DFT results

Within HSE06 on r²SCAN geometries, a Zn atom (bonded to 4 O; 2.81 Å from the defect) at interstitial H (charge +1; as a hydroxyl; nearest metals Zn at 2.4 Å, Zn at 2.5 Å, Zn at 2.6 Å, Zn at 2.8 Å and Zn at 2.8 Å) in non-crystalline Ga-Zn oxide of metal composition Ga:Zn = 1:5 (remark: such values missed their lab check; a learned potential made the glass) is found to have a quadrupole coupling C_Q of ⁶⁷Zn of 11.7 MHz.